Calculated properties

compound; case; theory; remark; shortest lattice parameter of the pseudocubic cell [Å]; intermediate pseudocubic lattice parameter [Å]; longest pseudocubic lattice parameter [Å]
monoclinic (P21/c) HfO2 with Ti on 6.25% of the cation sites; clamped to the polar phase's (111) plane at -1% biaxial strain, in its own lowest orientation, one quasi-random Hf30Ti2O64 cell; r2SCAN meta-GGA; "not checked against measurements; the monoclinic phase is strongly distorted"; 5.032; 5.147; 5.372